DFT results

[Boltzmann equation in r2SCAN+rVV10, with Cd's mass set to 21.1] rhombohedral CdAlSbTe [R3m, no. 160], temperature: 300, mass of: Cd, mass: 21.1: wave-like tunneling fraction of the lattice thermal conductivity at room temperature from the Boltzmann transport equation in r2SCAN with the mass of one element altered = 0.48 %, four-phonon scattering fraction for heat-carrying modes at room temperature from the Boltzmann transport equation with r2SCAN and an altered atomic mass for one element = 17.8 %, phonon mean free path at 50% cumulative lattice thermal conductivity at room temperature (BTE, r2SCAN, one element's mass changed) = 94.8 nm, a-axis lattice thermal conductivity κ_lat at room temperature with mass substitution on one element (r2SCAN, phonon BTE) = 12.14 W m-1 K-1, κL along b at room temperature (r2SCAN, phonon BTE, modified mass for one element) = 12.14 W m-1 K-1, phonon thermal conductivity in the c direction at room temperature from the BTE with r2SCAN force constants and one element assigned a different mass = 10.54 W m-1 K-1
[Boltzmann equation in r2SCAN, with Te's mass set to 32.1] monoclinic Cu2ZnGeTeS3 [Cm, no. 8], temperature: 300, mass of: Te, mass: 32.1: wave-like tunneling fraction of the lattice thermal conductivity at room temperature from the Boltzmann transport equation in r2SCAN with the mass of one element altered = 2.24 %, four-phonon scattering fraction for heat-carrying modes at room temperature from the Boltzmann transport equation with r2SCAN and an altered atomic mass for one element = 13.0 %, phonon mean free path at 50% cumulative lattice thermal conductivity at room temperature (BTE, r2SCAN, one element's mass changed) = 134.7 nm, a-axis lattice thermal conductivity κ_lat at room temperature with mass substitution on one element (r2SCAN, phonon BTE) = 6.99 W m-1 K-1, κL along b at room temperature (r2SCAN, phonon BTE, modified mass for one element) = 6.29 W m-1 K-1, phonon thermal conductivity in the c direction at room temperature from the BTE with r2SCAN force constants and one element assigned a different mass = 6.83 W m-1 K-1
[Boltzmann equation in r2SCAN+rVV10, with S's mass set to 79] Mg3ZnS4 [Pmn21], temperature: 300, mass of: S, mass: 79.0: wave-like tunneling fraction of the lattice thermal conductivity at room temperature from the Boltzmann transport equation in r2SCAN with the mass of one element altered = 0.93 %, four-phonon scattering fraction for heat-carrying modes at room temperature from the Boltzmann transport equation with r2SCAN and an altered atomic mass for one element = 14.3 %, phonon mean free path at 50% cumulative lattice thermal conductivity at room temperature (BTE, r2SCAN, one element's mass changed) = 104.2 nm, a-axis lattice thermal conductivity κ_lat at room temperature with mass substitution on one element (r2SCAN, phonon BTE) = 16.03 W m-1 K-1, κL along b at room temperature (r2SCAN, phonon BTE, modified mass for one element) = 15.48 W m-1 K-1, phonon thermal conductivity in the c direction at room temperature from the BTE with r2SCAN force constants and one element assigned a different mass = 16.89 W m-1 K-1
[Boltzmann equation in r2SCAN, with Zn's mass set to 24.3] trigonal Mg2ZnO3 [P-3m1, no. 164], temperature: 300, mass of: Zn, mass: 24.3: wave-like tunneling fraction of the lattice thermal conductivity at room temperature from the Boltzmann transport equation in r2SCAN with the mass of one element altered = 2.90 %, four-phonon scattering fraction for heat-carrying modes at room temperature from the Boltzmann transport equation with r2SCAN and an altered atomic mass for one element = 11.8 %, phonon mean free path at 50% cumulative lattice thermal conductivity at room temperature (BTE, r2SCAN, one element's mass changed) = 19.6 nm, a-axis lattice thermal conductivity κ_lat at room temperature with mass substitution on one element (r2SCAN, phonon BTE) = 25.33 W m-1 K-1, κL along b at room temperature (r2SCAN, phonon BTE, modified mass for one element) = 25.33 W m-1 K-1, phonon thermal conductivity in the c direction at room temperature from the BTE with r2SCAN force constants and one element assigned a different mass = 20.57 W m-1 K-1
[Boltzmann equation in r2SCAN, with K's mass set to 4] K2Zn3SiAs4 [C222], temperature: 300, grain: 50, mass of: K, mass: 4.0: wave-like tunneling fraction of the lattice thermal conductivity at room temperature from the Boltzmann transport equation in r2SCAN with the mass of one element altered = 9.75 %, four-phonon scattering fraction for heat-carrying modes at room temperature from the Boltzmann transport equation with r2SCAN and an altered atomic mass for one element = 9.0 %, phonon mean free path at 50% cumulative lattice thermal conductivity at room temperature (BTE, r2SCAN, one element's mass changed) = 15.0 nm, a-axis lattice thermal conductivity κ_lat at room temperature with mass substitution on one element (r2SCAN, phonon BTE) = 2.70 W m-1 K-1, κL along b at room temperature (r2SCAN, phonon BTE, modified mass for one element) = 1.02 W m-1 K-1, phonon thermal conductivity in the c direction at room temperature from the BTE with r2SCAN force constants and one element assigned a different mass = 2.74 W m-1 K-1
[Boltzmann equation in r2SCAN, with Ga's mass set to 46.4] orthorhombic CdGaON [Pmn21, no. 31], temperature: 300, mass of: Ga, mass: 46.4: wave-like tunneling fraction of the lattice thermal conductivity at room temperature from the Boltzmann transport equation in r2SCAN with the mass of one element altered = 0.50 %, four-phonon scattering fraction for heat-carrying modes at room temperature from the Boltzmann transport equation with r2SCAN and an altered atomic mass for one element = 9.2 %, phonon mean free path at 50% cumulative lattice thermal conductivity at room temperature (BTE, r2SCAN, one element's mass changed) = 55.7 nm, a-axis lattice thermal conductivity κ_lat at room temperature with mass substitution on one element (r2SCAN, phonon BTE) = 28.10 W m-1 K-1, κL along b at room temperature (r2SCAN, phonon BTE, modified mass for one element) = 15.60 W m-1 K-1, phonon thermal conductivity in the c direction at room temperature from the BTE with r2SCAN force constants and one element assigned a different mass = 19.98 W m-1 K-1
[Boltzmann equation in r2SCAN+rVV10, with S's mass set to 79] monoclinic AgCuGa2Te2S2 [C2, no. 5], temperature: 300, mass of: S, mass: 79.0: wave-like tunneling fraction of the lattice thermal conductivity at room temperature from the Boltzmann transport equation in r2SCAN with the mass of one element altered = 9.64 %, four-phonon scattering fraction for heat-carrying modes at room temperature from the Boltzmann transport equation with r2SCAN and an altered atomic mass for one element = 20.5 %, phonon mean free path at 50% cumulative lattice thermal conductivity at room temperature (BTE, r2SCAN, one element's mass changed) = 14.5 nm, a-axis lattice thermal conductivity κ_lat at room temperature with mass substitution on one element (r2SCAN, phonon BTE) = 1.20 W m-1 K-1, κL along b at room temperature (r2SCAN, phonon BTE, modified mass for one element) = 1.01 W m-1 K-1, phonon thermal conductivity in the c direction at room temperature from the BTE with r2SCAN force constants and one element assigned a different mass = 1.33 W m-1 K-1
[Boltzmann equation in r2SCAN, with Mg's mass set to 79] monoclinic Mg3TeSe2 [Cc, no. 9], temperature: 300, grain: 20, mass of: Mg, mass: 79.0: wave-like tunneling fraction of the lattice thermal conductivity at room temperature from the Boltzmann transport equation in r2SCAN with the mass of one element altered = 2.15 %, four-phonon scattering fraction for heat-carrying modes at room temperature from the Boltzmann transport equation with r2SCAN and an altered atomic mass for one element = 12.4 %, phonon mean free path at 50% cumulative lattice thermal conductivity at room temperature (BTE, r2SCAN, one element's mass changed) = 89.9 nm, a-axis lattice thermal conductivity κ_lat at room temperature with mass substitution on one element (r2SCAN, phonon BTE) = 7.78 W m-1 K-1, κL along b at room temperature (r2SCAN, phonon BTE, modified mass for one element) = 6.95 W m-1 K-1, phonon thermal conductivity in the c direction at room temperature from the BTE with r2SCAN force constants and one element assigned a different mass = 7.97 W m-1 K-1
[Boltzmann equation in r2SCAN+rVV10, with Ga's mass set to 114.8] tetragonal Ga2AlSb3 [I-4m2, no. 119], temperature: 300, mass of: Ga, mass: 114.8: wave-like tunneling fraction of the lattice thermal conductivity at room temperature from the Boltzmann transport equation in r2SCAN with the mass of one element altered = 0.53 %, four-phonon scattering fraction for heat-carrying modes at room temperature from the Boltzmann transport equation with r2SCAN and an altered atomic mass for one element = 12.5 %, phonon mean free path at 50% cumulative lattice thermal conductivity at room temperature (BTE, r2SCAN, one element's mass changed) = 336.7 nm, a-axis lattice thermal conductivity κ_lat at room temperature with mass substitution on one element (r2SCAN, phonon BTE) = 21.43 W m-1 K-1, κL along b at room temperature (r2SCAN, phonon BTE, modified mass for one element) = 21.43 W m-1 K-1, phonon thermal conductivity in the c direction at room temperature from the BTE with r2SCAN force constants and one element assigned a different mass = 13.56 W m-1 K-1
[Boltzmann equation in r2SCAN+rVV10, with Cl's mass set to 79.9] rhombohedral IrTe6Cl3 [R-3c, no. 167], temperature: 300, mass of: Cl, mass: 79.9: wave-like tunneling fraction of the lattice thermal conductivity at room temperature from the Boltzmann transport equation in r2SCAN with the mass of one element altered = 12.00 %, four-phonon scattering fraction for heat-carrying modes at room temperature from the Boltzmann transport equation with r2SCAN and an altered atomic mass for one element = 19.0 %, phonon mean free path at 50% cumulative lattice thermal conductivity at room temperature (BTE, r2SCAN, one element's mass changed) = 9.2 nm, a-axis lattice thermal conductivity κ_lat at room temperature with mass substitution on one element (r2SCAN, phonon BTE) = 0.43 W m-1 K-1, κL along b at room temperature (r2SCAN, phonon BTE, modified mass for one element) = 0.43 W m-1 K-1, phonon thermal conductivity in the c direction at room temperature from the BTE with r2SCAN force constants and one element assigned a different mass = 1.85 W m-1 K-1
[Boltzmann equation in r2SCAN, with Lu's mass set to 45] rhombohedral LuCuO2 [R-3m, no. 166], temperature: 300, mass of: Lu, mass: 45.0: wave-like tunneling fraction of the lattice thermal conductivity at room temperature from the Boltzmann transport equation in r2SCAN with the mass of one element altered = 0.66 %, four-phonon scattering fraction for heat-carrying modes at room temperature from the Boltzmann transport equation with r2SCAN and an altered atomic mass for one element = 13.5 %, phonon mean free path at 50% cumulative lattice thermal conductivity at room temperature (BTE, r2SCAN, one element's mass changed) = 79.5 nm, a-axis lattice thermal conductivity κ_lat at room temperature with mass substitution on one element (r2SCAN, phonon BTE) = 19.72 W m-1 K-1, κL along b at room temperature (r2SCAN, phonon BTE, modified mass for one element) = 19.72 W m-1 K-1, phonon thermal conductivity in the c direction at room temperature from the BTE with r2SCAN force constants and one element assigned a different mass = 25.71 W m-1 K-1
[Boltzmann equation in r2SCAN, with O's mass set to 64] monoclinic HfSnO4 [P2/c, no. 13], temperature: 300, mass of: O, mass: 64.0: wave-like tunneling fraction of the lattice thermal conductivity at room temperature from the Boltzmann transport equation in r2SCAN with the mass of one element altered = 3.61 %, four-phonon scattering fraction for heat-carrying modes at room temperature from the Boltzmann transport equation with r2SCAN and an altered atomic mass for one element = 3.3 %, phonon mean free path at 50% cumulative lattice thermal conductivity at room temperature (BTE, r2SCAN, one element's mass changed) = 35.4 nm, a-axis lattice thermal conductivity κ_lat at room temperature with mass substitution on one element (r2SCAN, phonon BTE) = 9.43 W m-1 K-1, κL along b at room temperature (r2SCAN, phonon BTE, modified mass for one element) = 8.48 W m-1 K-1, phonon thermal conductivity in the c direction at room temperature from the BTE with r2SCAN force constants and one element assigned a different mass = 10.29 W m-1 K-1